Relaxed structures from a DFT study of the ligand transfer F* + SiBr4 → Br* + SiFBr3, which hands Br to a top Zr atom (originally bonded to 6 F) on β-ZrF4(-111)

They can include metastable forms and reference structures, such as a clean host or a free molecule. Learned potentials proposed many of the starting structures, and made any amorphous part.

A slab (Br4F108SiZr27), relaxed in r2SCAN+rVV10 with the first 40 atoms held:
140
Lattice="12.5928 0 0 -5.6259 14.2797 0 0 0 27.5" pbc="T T F"
F 6.562 5.092 6
F 6.148 13.282 6.017
F -0.37 8.184 6.238
F 1.135 10.67 6.421
F 6.27 8.835 6.526
F -0.159 4.394 6.559
F 0.443 13.901 6.705
F 3.51 0.959 6.776
F 0.489 1.557 6.794
F 4.364 11.042 6.801
F -3.847 11.376 6.829
F 8.179 2.036 6.931
F 2.119 6.652 6.933
F -2.265 6.295 7.135
F 5.268 2.695 7.272
Zr 12.093 0.12 7.498
Zr 0.02 9.569 7.461
F -1.667 10.677 7.642
F 10.385 1.208 7.726
Zr 5.885 4.556 7.659
F 4.163 5.598 7.713
Zr 5.387 9.849 7.846
Zr 4.942 0.502 7.925
Zr -1.109 5.087 8.024
F 9.955 3.728 8.215
F 3.912 8.376 8.154
F -2.123 13.208 8.306
F -4.617 13.315 8.34
F 6.993 10.913 8.529
F 7.528 3.866 8.616
F 1.436 8.527 8.563
Zr -3.421 11.593 8.655
F 5.202 13.104 8.728
Zr 8.681 2.07 8.759
F 0.542 6.084 8.799
Zr 2.582 6.747 8.757
F -1.248 8.412 8.835
F 6.688 1.378 8.873
F 6.454 6.139 8.859
F 0.396 10.797 9.154
F 6.278 8.594 9.335
F -0.28 3.616 9.368
F -3.406 9.604 9.395
F 8.81 0.094 9.46
F -0.173 0.945 9.476
F 4.4 10.833 9.536
F 0.055 13.413 9.462
F 4.047 1.561 9.574
F 5.015 3.987 9.571
F 2.644 4.79 9.679
F -1.96 6.073 9.758
F 4.332 6.817 10.071
F 8.294 7.266 10.132
F 10.354 2.157 10.175
F -1.763 11.544 10.172
F 2.15 12.14 10.182
F 1.73 2.491 10.364
Zr -2.416 7.994 10.416
Zr 4.076 12.693 10.382
F -4.272 12.041 10.614
Zr 6.25 7.139 10.718
F 7.934 2.634 10.806
Zr 3.615 3.169 10.765
F 1.868 7.267 10.808
Zr 0.133 11.92 10.834
Zr -0.316 2.309 10.955
F -0.483 7.891 11.142
F 5.958 12.766 11.115
F 6.813 5.165 11.221
F 0.8 9.951 11.439
F 5.64 8.983 11.601
F 5.588 2.81 11.656
F -0.851 4.256 11.714
F -2.531 9.367 11.828
F -0.492 13.8 11.843
F 0.298 0.48 11.873
F 3.747 14.08 11.889
F 4.011 11.326 11.996
F 9.233 4.301 12.116
F 3.515 4.617 12.147
F -2.552 6.711 12.131
F 3.451 1.716 12.199
F 3.121 8.943 12.192
F -3.103 13.621 12.316
F 5.062 6.651 12.412
F 7.467 7.41 12.407
F 10.878 1.945 12.517
Zr 7.284 3.624 12.485
Zr 1.074 8.191 12.495
F -1.005 11.437 12.531
F 1.443 12.147 12.49
Zr 7.558 12.767 12.517
F 0.913 2.786 12.637
F 6.295 11.138 13.107
F -3.753 11.183 13.093
F -0.129 6.507 13.155
Zr -1.772 5.15 13.314
Zr 4.731 9.731 13.265
F 8.163 2.009 13.409
F 2.334 6.706 13.373
Zr 4.107 0.046 13.524
F -0.713 8.91 13.537
F 5.584 13.562 13.582
F 5.549 4.239 13.658
F 7.797 5.189 13.827
Zr 9.915 0.726 13.873
F 1.604 9.697 13.93
Zr 4.071 5.747 14.04
Zr -2.097 10.401 14.009
F 9.127 8.761 14.11
F 5.096 1.522 14.232
F 6.461 8.905 14.232
F 4.112 8.146 14.329
F -4.714 13.26 14.32
F 2.905 13.495 14.259
F 10.099 3.699 14.378
F 2.727 4.031 14.406
F -0.105 4.354 14.426
F 0.266 13.397 14.35
F 2.483 1.148 14.521
Zr 7.798 7.242 14.502
F 3.66 10.966 14.502
F -2.126 12.651 14.486
F 9.805 6.374 14.635
Zr 1.604 11.79 14.551
F -0.494 1.565 14.669
Zr 1.144 2.704 14.735
F 5.917 6.442 14.837
F -0.229 10.98 14.953
F 9.686 1.107 15.691
F -2.581 10.383 15.826
F 3.631 5.903 15.859
Br 0.427 7.15 16.203
F 7.905 7.478 16.357
F 1.892 12.043 16.387
F 1.213 2.918 16.601
Br 3.19 9.037 17.474
Si 1.203 8.252 17.959
Br -0.167 9.893 18.401
Br 1.336 6.867 19.644

A slab (Br4F108SiZr27), relaxed in r2SCAN+rVV10 with the first 40 atoms held:
140
Lattice="12.5928 0 0 -5.6259 14.2797 0 0 0 27.5" pbc="T T F"
F 6.562 5.092 6
F 6.148 13.282 6.017
F -0.37 8.184 6.238
F 1.135 10.67 6.421
F 6.27 8.835 6.526
F -0.159 4.394 6.559
F 0.443 13.901 6.705
F 3.51 0.959 6.776
F 0.489 1.557 6.794
F 4.364 11.042 6.801
F -3.847 11.376 6.829
F 8.179 2.036 6.931
F 2.119 6.652 6.933
F -2.265 6.295 7.135
F 5.268 2.695 7.272
Zr 12.093 0.12 7.498
Zr 0.02 9.569 7.461
F -1.667 10.677 7.642
F 10.385 1.208 7.726
Zr 5.885 4.556 7.659
F 4.163 5.598 7.713
Zr 5.387 9.849 7.846
Zr 4.942 0.502 7.925
Zr -1.109 5.087 8.024
F 9.955 3.728 8.215
F 3.912 8.376 8.154
F -2.123 13.208 8.306
F -4.617 13.315 8.34
F 6.993 10.913 8.529
F 7.528 3.866 8.616
F 1.436 8.527 8.563
Zr -3.421 11.593 8.655
F 5.202 13.104 8.728
Zr 8.681 2.07 8.759
F 0.542 6.084 8.799
Zr 2.582 6.747 8.757
F -1.248 8.412 8.835
F 6.688 1.378 8.873
F 6.454 6.139 8.859
F 0.396 10.797 9.154
F 6.277 8.594 9.334
F -0.28 3.617 9.37
F -3.407 9.604 9.395
F 8.811 0.094 9.461
F -0.173 0.945 9.477
F 4.4 10.833 9.537
F 0.054 13.413 9.463
F 4.046 1.56 9.574
F 5.015 3.987 9.571
F 2.644 4.789 9.679
F -1.96 6.073 9.758
F 4.333 6.817 10.071
F 8.293 7.266 10.133
F 10.354 2.156 10.176
F -1.764 11.545 10.172
F 2.149 12.141 10.181
F 1.729 2.491 10.365
Zr -2.416 7.994 10.415
Zr 4.075 12.694 10.382
F -4.273 12.041 10.615
Zr 6.25 7.139 10.718
F 7.934 2.635 10.806
Zr 3.615 3.168 10.766
F 1.868 7.266 10.805
Zr 0.133 11.919 10.834
Zr -0.317 2.309 10.957
F -0.483 7.889 11.14
F 5.956 12.767 11.116
F 6.812 5.164 11.221
F 0.799 9.95 11.435
F 5.644 8.983 11.6
F 5.587 2.81 11.656
F -0.852 4.255 11.716
F -2.532 9.367 11.827
F -0.492 13.8 11.845
F 0.298 0.48 11.873
F 3.743 14.078 11.892
F 4.01 11.326 11.996
F 9.232 4.302 12.12
F 3.515 4.617 12.147
F -2.55 6.71 12.13
F 3.451 1.716 12.2
F 3.122 8.942 12.185
F -3.103 13.621 12.317
F 5.061 6.651 12.412
F 7.466 7.407 12.407
F 10.878 1.943 12.519
Zr 7.284 3.625 12.486
Zr 1.076 8.192 12.49
F -1.005 11.437 12.531
F 1.442 12.148 12.49
Zr 7.558 12.766 12.517
F 0.914 2.785 12.638
F 6.295 11.138 13.107
F -3.754 11.183 13.094
F -0.131 6.511 13.159
Zr -1.77 5.151 13.317
Zr 4.73 9.731 13.263
F 8.163 2.009 13.409
F 2.333 6.704 13.365
Zr 4.106 0.045 13.526
F -0.713 8.912 13.531
F 5.582 13.562 13.584
F 5.548 4.239 13.658
F 7.794 5.189 13.831
Zr 9.912 0.725 13.873
F 1.607 9.704 13.918
Zr 4.069 5.747 14.037
Zr -2.097 10.4 14.01
F 9.124 8.761 14.108
F 5.098 1.521 14.23
F 6.459 8.903 14.233
F 4.109 8.147 14.322
F -4.714 13.26 14.319
F 2.903 13.493 14.267
F 10.101 3.701 14.381
F 2.732 4.028 14.408
F -0.103 4.353 14.424
F 0.264 13.395 14.355
F 2.485 1.148 14.523
Zr 7.795 7.242 14.503
F 3.662 10.964 14.503
F -2.126 12.648 14.487
F 9.805 6.376 14.635
Zr 1.603 11.787 14.552
F -0.491 1.565 14.672
Zr 1.145 2.704 14.736
F 5.911 6.441 14.841
F -0.23 10.977 14.954
F 9.687 1.11 15.691
F -2.573 10.372 15.828
F 3.608 5.919 15.852
Br 0.405 7.309 16.164
F 7.904 7.475 16.359
F 1.891 12.013 16.392
F 1.217 2.92 16.602
Br 3.281 9.018 17.474
Si 1.441 7.958 18.009
Br 0.103 9.309 19.089
Br 1.901 6.189 19.203

A slab (Br4F108SiZr27), relaxed in r2SCAN+rVV10 with the first 40 atoms held:
140
Lattice="12.5928 0 0 -5.6259 14.2797 0 0 0 27.5" pbc="T T F"
F 6.562 5.092 6
F 6.148 13.282 6.017
F -0.37 8.184 6.238
F 1.135 10.67 6.421
F 6.27 8.835 6.526
F -0.159 4.394 6.559
F 0.443 13.901 6.705
F 3.51 0.959 6.776
F 0.489 1.557 6.794
F 4.364 11.042 6.801
F -3.847 11.376 6.829
F 8.179 2.036 6.931
F 2.119 6.652 6.933
F -2.265 6.295 7.135
F 5.268 2.695 7.272
Zr 12.093 0.12 7.498
Zr 0.02 9.569 7.461
F -1.667 10.677 7.642
F 10.385 1.208 7.726
Zr 5.885 4.556 7.659
F 4.163 5.598 7.713
Zr 5.387 9.849 7.846
Zr 4.942 0.502 7.925
Zr -1.109 5.087 8.024
F 9.955 3.728 8.215
F 3.912 8.376 8.154
F -2.123 13.208 8.306
F -4.617 13.315 8.34
F 6.993 10.913 8.529
F 7.528 3.866 8.616
F 1.436 8.527 8.563
Zr -3.421 11.593 8.655
F 5.202 13.104 8.728
Zr 8.681 2.07 8.759
F 0.542 6.084 8.799
Zr 2.582 6.747 8.757
F -1.248 8.412 8.835
F 6.688 1.378 8.873
F 6.454 6.139 8.859
F 0.396 10.797 9.154
F 6.281 8.594 9.333
F -0.279 3.62 9.372
F -3.406 9.604 9.399
F 8.811 0.094 9.46
F -0.171 0.949 9.476
F 4.398 10.833 9.534
F 0.052 13.415 9.466
F 4.045 1.561 9.575
F 5.015 3.985 9.57
F 2.646 4.79 9.68
F -1.96 6.072 9.759
F 4.332 6.817 10.072
F 8.296 7.26 10.129
F 10.355 2.158 10.174
F -1.764 11.545 10.172
F 2.147 12.141 10.182
F 1.731 2.494 10.37
Zr -2.418 7.991 10.415
Zr 4.074 12.692 10.381
F -4.273 12.042 10.613
Zr 6.249 7.141 10.719
F 7.932 2.635 10.796
Zr 3.618 3.169 10.767
F 1.869 7.262 10.81
Zr 0.131 11.92 10.835
Zr -0.315 2.31 10.957
F -0.486 7.874 11.147
F 5.956 12.774 11.115
F 6.8 5.165 11.218
F 0.786 9.945 11.439
F 5.63 8.987 11.594
F 5.591 2.811 11.657
F -0.845 4.259 11.722
F -2.521 9.365 11.829
F 0.308 0.482 11.87
F -0.487 13.799 11.851
F 3.734 14.073 11.892
F 4.013 11.327 11.991
F 9.236 4.298 12.097
F 3.514 4.621 12.148
F -2.551 6.71 12.135
F 3.454 1.718 12.203
F 3.114 8.946 12.195
F -3.1 13.62 12.317
F 5.054 6.662 12.419
F 7.464 7.43 12.398
F 10.884 1.93 12.51
Zr 7.293 3.625 12.479
Zr 1.072 8.188 12.491
F -1.007 11.436 12.531
F 1.442 12.135 12.492
Zr 7.557 12.769 12.515
F 0.91 2.789 12.645
F 6.295 11.142 13.108
F -3.757 11.181 13.088
F -0.127 6.516 13.191
Zr -1.772 5.152 13.32
Zr 4.731 9.732 13.265
F 8.163 1.987 13.377
F 2.33 6.718 13.392
Zr 4.106 0.047 13.529
F -0.716 8.902 13.558
F 5.58 13.567 13.578
F 5.554 4.237 13.658
F 7.796 5.226 13.772
Zr 9.903 0.725 13.866
F 1.591 9.681 13.94
Zr 4.07 5.741 14.04
Zr -2.102 10.399 14.006
F 9.128 8.753 14.108
F 5.091 1.523 14.241
F 6.465 8.904 14.23
F 10.089 3.671 14.338
F 4.108 8.172 14.346
F -4.716 13.26 14.318
F 2.898 13.49 14.271
F 2.731 4.024 14.41
F -0.115 4.353 14.445
F 0.267 13.397 14.36
F 2.48 1.147 14.526
Zr 7.792 7.242 14.504
F 3.647 10.964 14.492
F -2.128 12.651 14.486
F 9.802 6.36 14.646
Zr 1.597 11.785 14.554
F -0.496 1.564 14.674
Zr 1.139 2.7 14.739
F 5.907 6.44 14.839
F -0.237 10.982 14.954
F 9.681 1.103 15.688
F 3.593 5.93 15.845
F -2.587 10.38 15.821
Br 7.117 3.447 16.441
F 7.91 7.458 16.36
F 1.908 11.973 16.396
F 1.195 2.929 16.605
Br 10.506 3.788 17.675
Si 8.455 3.211 18.189
Br 8.387 1.126 18.842
Br 7.71 4.526 19.774

A slab (BrF107Zr27), relaxed in r2SCAN+rVV10 with the first 40 atoms held:
135
Lattice="12.5928 0 0 -5.6259 14.2797 0 0 0 27.5" pbc="T T F"
F 6.562 5.092 6
F 6.148 13.282 6.017
F -0.37 8.184 6.238
F 1.135 10.67 6.421
F 6.27 8.835 6.526
F -0.159 4.394 6.559
F 0.443 13.901 6.705
F 3.51 0.959 6.776
F 0.489 1.557 6.794
F 4.364 11.042 6.801
F -3.847 11.376 6.829
F 8.179 2.036 6.931
F 2.119 6.652 6.933
F -2.265 6.295 7.135
F 5.268 2.695 7.272
Zr 12.093 0.12 7.498
Zr 0.02 9.569 7.461
F -1.667 10.677 7.642
F 10.385 1.208 7.726
Zr 5.885 4.556 7.659
F 4.163 5.598 7.713
Zr 5.387 9.849 7.846
Zr 4.942 0.502 7.925
Zr -1.109 5.087 8.024
F 9.955 3.728 8.215
F 3.912 8.376 8.154
F -2.123 13.208 8.306
F -4.617 13.315 8.34
F 6.993 10.913 8.529
F 7.528 3.866 8.616
F 1.436 8.527 8.563
Zr -3.421 11.593 8.655
F 5.202 13.104 8.728
Zr 8.681 2.07 8.759
F 0.542 6.084 8.799
Zr 2.582 6.747 8.757
F -1.248 8.412 8.835
F 6.688 1.378 8.873
F 6.454 6.139 8.859
F 0.396 10.797 9.154
F 6.277 8.593 9.333
F -0.284 3.622 9.378
F -3.406 9.603 9.399
F 8.81 0.095 9.461
F -0.169 0.953 9.475
F 4.397 10.833 9.533
F 0.053 13.415 9.464
F 4.04 1.564 9.569
F 5.017 3.987 9.57
F 2.645 4.789 9.674
F -1.963 6.072 9.757
F 4.332 6.815 10.072
F 8.293 7.266 10.135
F 10.354 2.156 10.174
F -1.764 11.545 10.172
F 2.147 12.141 10.179
F 1.726 2.501 10.378
Zr -2.417 7.991 10.415
Zr 4.074 12.692 10.381
F -4.275 12.041 10.611
Zr 6.247 7.14 10.72
F 7.938 2.64 10.808
Zr 3.617 3.17 10.765
F 1.87 7.261 10.809
Zr 0.132 11.921 10.833
Zr -0.32 2.31 10.962
F -0.483 7.876 11.145
F 5.955 12.766 11.114
F 6.803 5.166 11.226
F 0.791 9.947 11.436
F 5.642 8.985 11.599
F 5.59 2.811 11.655
F -0.845 4.259 11.726
F -2.521 9.366 11.828
F -0.491 13.797 11.846
F 0.29 0.48 11.871
F 3.737 14.074 11.893
F 4.012 11.325 11.989
F 9.233 4.307 12.131
F 3.514 4.626 12.139
F -2.543 6.711 12.132
F 3.457 1.714 12.193
F 3.118 8.944 12.19
F -3.107 13.622 12.309
F 5.05 6.666 12.419
F 7.464 7.4 12.407
F 10.866 1.945 12.516
Zr 7.286 3.626 12.488
Zr 1.074 8.191 12.489
F -1.004 11.434 12.529
F 1.444 12.139 12.489
Zr 7.554 12.766 12.515
F 0.91 2.776 12.655
F 6.294 11.14 13.11
F -3.758 11.18 13.082
F -0.124 6.524 13.195
Zr -1.76 5.158 13.327
Zr 4.729 9.732 13.265
F 8.162 2.012 13.414
F 2.331 6.719 13.387
Zr 4.1 0.045 13.523
F -0.716 8.904 13.555
F 5.58 13.559 13.581
F 5.544 4.234 13.657
F 7.786 5.187 13.839
Zr 9.91 0.721 13.873
F 1.593 9.683 13.935
Zr 4.065 5.737 14.036
Zr -2.105 10.398 14.002
F 9.117 8.757 14.102
F 5.087 1.518 14.237
F 6.462 8.899 14.226
F 4.102 8.178 14.35
F -4.716 13.257 14.317
F 2.895 13.498 14.274
F 10.112 3.71 14.391
F 2.727 4.013 14.39
F -0.089 4.355 14.428
F 0.262 13.395 14.355
F 2.471 1.146 14.5
Zr 7.788 7.24 14.505
F 3.646 10.969 14.487
F -2.132 12.647 14.478
F -0.489 1.562 14.648
F 9.8 6.378 14.636
Zr 1.593 11.786 14.552
Zr 1.14 2.699 14.748
F 5.898 6.439 14.842
F -0.239 10.98 14.951
F 9.703 1.113 15.691
F 3.579 5.918 15.839
F -2.588 10.375 15.817
F 7.899 7.464 16.36
F 1.906 11.97 16.392
Br 1.224 2.917 17.217
